DFT results

YPt4Zn8 in I4/mmm by r²SCAN => CIE 1976 lightness 83, a* 0.00, colour coordinate b* 16, CIE 1976 a,b chroma 16